First-principles data

Q: What does DFT (r2SCAN) give for CsVWO6 (space group No. 70)?
A: The mass density is 4.89 g/cc, the formation energy with respect to competing phases is 28 meV atom⁻¹ and the cohesive energy is 5.82 eV per atom.

Q: What does r2SCAN+rVV10 give for NaRuP (space group P4/nmm)?
A: The mass density is 4.93 g/cc, the formation energy with respect to competing phases is -78 meV atom⁻¹, the cohesive energy is 4.45 eV per atom and the DOS(EF) is 0.21 per eV per atom.

Task: estimate the DFT (r2SCAN) result for CsBaF3 (space group No. 63).
Answer: mass density 4.49 g/cc, formation energy with respect to competing phases 82 meV atom⁻¹ and cohesive energy 4.64 eV per atom

Experimentally, ZrSi (phase not stated) has a density of 5.56 g/cm³ (X-ray).
Q: What does r2SCAN+rVV10 give for beta-zirconium monosilicide (space group No. 63)?
A: The mass density is 5.66 g/cc, the formation energy with respect to competing phases is -105 meV atom⁻¹, the cohesive energy is 6.40 eV per atom and the DOS(EF) is 0.24 per eV per atom.

Experiment gives Sr2SiS4 (monoclinic, P21/m) a density of 3.18 g/cm³ (direct density measurement).
Task: estimate the DFT (r2SCAN) result for Sr2SiS4 (space group No. 4).
Answer: mass density 3.18 g/cc and cohesive energy 4.69 eV per atom

Experimentally, ScC (hexagonal) has a density of 3.577 g/cm³ (X-ray).
Task: estimate the DFT (r2SCAN) result for scandium monocarbide (space group No. 63).
Answer: mass density 3.65 g/cc, formation energy with respect to competing phases 348 meV atom⁻¹, cohesive energy 6.07 eV per atom and DOS(EF) 0.39 per eV per atom

Q: What does r2SCAN+rVV10 give for In2ZrCl6 (space group P-31m)?
A: The mass density is 3.10 g/cc, the formation energy with respect to competing phases is 61 meV atom⁻¹ and the cohesive energy is 3.76 eV per atom.

Task: estimate the DFT (r2SCAN) result for TaCdPbSb (space group No. 129).
Answer: mass density 10.80 g/cc, formation energy with respect to competing phases 108 meV atom⁻¹, cohesive energy 3.60 eV per atom and DOS(EF) 0.44 per eV per atom

Q: What does DFT (r2SCAN) give for CsCu4Se3 (space group P4/mmm)?
A: The mass density is 6.14 g/cc, the formation energy with respect to competing phases is 11 meV atom⁻¹, the cohesive energy is 3.44 eV per atom and the DOS(EF) is 0.45 per eV per atom.

Task: estimate the DFT (r2SCAN) result for thallium aluminum molybdate (space group No. 164).
Answer: mass density 4.63 g/cc, formation energy with respect to competing phases -13 meV atom⁻¹ and cohesive energy 5.56 eV per atom

Task: estimate the r2SCAN+rVV10 result for Pt2ZrSe6 (space group No. 164).
Answer: mass density 7.78 g/cc, formation energy with respect to competing phases 2 meV atom⁻¹, cohesive energy 4.64 eV per atom and DOS(EF) 0.11 per eV per atom

Q: What does DFT (r2SCAN) give for Cu3Au-type TiZn3?
A: The mass density is 6.94 g/cc, the formation energy with respect to competing phases is 2 meV atom⁻¹ and the DOS(EF) is 0.75 per eV per atom.

Q: What does DFT (r2SCAN) give for ErMgTl (space group P-62m)?
A: The mass density is 8.92 g/cc and the DOS(EF) is 0.11 per eV per atom.

Q: What does r2SCAN+rVV10 give for NaHoS2 (space group No. 166)?
A: The mass density is 4.77 g/cc and the formation energy with respect to competing phases is -158 meV atom⁻¹.

Task: estimate the r2SCAN+rVV10 result for NaSn2SbS4 (space group Cm).
Answer: mass density 4.27 g/cc, formation energy with respect to competing phases 35 meV atom⁻¹ and cohesive energy 3.53 eV per atom

Q: What does DFT (r2SCAN) give for LiSbO3 (space group R3c)?
A: The mass density is 5.74 g/cc, the formation energy with respect to competing phases is 20 meV atom⁻¹ and the cohesive energy is 4.36 eV per atom.

Task: estimate the rev-vdW-DF2 result for PbSn2I6 (space group R-3m).
Answer: mass density 5.38 g/cc and formation energy with respect to competing phases 1 meV atom⁻¹

Task: estimate the DFT (r2SCAN) result for Cs2LuF5 (space group No. 38).
Answer: mass density 5.54 g/cc, formation energy with respect to competing phases 52 meV atom⁻¹ and cohesive energy 4.91 eV per atom

Experiment gives ZnSe (F-43m) a density of 5.27 g/cm³ (300 K) and a cohesive energy of 119.2 kcal/mol (atomization energy per formula unit).
Task: estimate the DFT (r2SCAN) result for cubic zinc selenide.
Answer: mass density 5.27 g/cc, formation energy with respect to competing phases -527 meV atom⁻¹ and cohesive energy 2.85 eV per atom

Q: What does DFT (r2SCAN) give for BaCu4As2 (space group No. 166)?
A: The mass density is 7.18 g/cc, the formation energy with respect to competing phases is 47 meV atom⁻¹, the cohesive energy is 3.73 eV per atom and the DOS(EF) is 0.22 per eV per atom.

Q: What does DFT (r2SCAN) give for KNbMoO6 (space group No. 160)?
A: The mass density is 4.38 g/cc, the formation energy with respect to competing phases is 65 meV atom⁻¹ and the cohesive energy is 5.77 eV per atom.

Task: estimate the r2SCAN+rVV10 result for BaMnSbF (space group No. 129).
Answer: mass density 5.72 g/cc, formation energy with respect to competing phases -54 meV atom⁻¹ and cohesive energy 4.44 eV per atom

Q: What does DFT (r2SCAN) give for LaYAc2Sb2 (space group No. 115)?
A: The mass density is 7.31 g/cc and the cohesive energy is 4.33 eV per atom.

Task: estimate the DFT (r2SCAN) result for SrCdF4 (space group P4/mmm).
Answer: mass density 5.25 g/cc and cohesive energy 4.41 eV per atom

Q: What does DFT (r2SCAN) give for GaAlO3 (space group No. 148)?
A: The mass density is 5.30 g/cc, the formation energy with respect to competing phases is 13 meV atom⁻¹ and the cohesive energy is 5.68 eV per atom.

Q: What does DFT (r2SCAN) give for Ni3HgSnS2 (space group R-3m)?
A: The mass density is 8.06 g/cc, the cohesive energy is 3.71 eV per atom and the DOS(EF) is 0.301 per eV per atom.

When Cu2Se (phase not stated) is measured, the density is 6.7 g/cm³ and the cohesive energy is 3.34 eV per atom (heats of formation).
Q: What does r2SCAN+rVV10 give for copper(I) selenide (space group No. 96)?
A: The mass density is 7.43 g/cc, the formation energy with respect to competing phases is 104 meV atom⁻¹ and the cohesive energy is 3.70 eV per atom.

Q: What does r2SCAN+rVV10 give for RbTaWO6 (space group No. 74)?
A: The mass density is 6.58 g/cc, the formation energy with respect to competing phases is 9 meV atom⁻¹ and the cohesive energy is 6.57 eV per atom.

Task: estimate the DFT-PBEsol result for K2Au3Tl (space group No. 194).
Answer: mass density 10.00 g/cc and DOS(EF) 0.47 per eV per atom

Q: What does r2SCAN+rVV10 give for Bi3SBr3 (space group No. 12)?
A: The mass density is 6.65 g/cc, the formation energy with respect to competing phases is 25 meV atom⁻¹ and the cohesive energy is 2.73 eV per atom.

Task: estimate the DFT-PBEsol result for Li2IrSn (space group No. 216).
Answer: mass density 9.01 g/cc and DOS(EF) 0.38 per eV per atom

Q: What does DFT (r2SCAN) give for TiWC2 (space group No. 166)?
A: The mass density is 10.42 g/cc, the cohesive energy is 7.47 eV per atom and the DOS(EF) is 0.29 per eV per atom.